{"compound": "[Hg(CH2N5)(OH)(H2O)] in aqueous solution", "system": "T-shaped, singlet, ligand bound by 1 ring N; ligand, in any protonation state: 5-aminotetrazolate", "method": "ωB97M-V/SMD//B3LYP-D4 with no outer waters", "Hg IAO atomic charge [e]": 1.33, "intrinsic atomic orbital charge on the 5-aminotetrazolate ligand [e]": -0.73, "intrinsic atomic orbital (IAO) charge of the hydroxo ligand [e]": -0.65, "q_IAO(H2O ligand) [e]": 0.05, "partial charge on the most positive H atom from intrinsic atomic orbital analysis [e]": 0.422}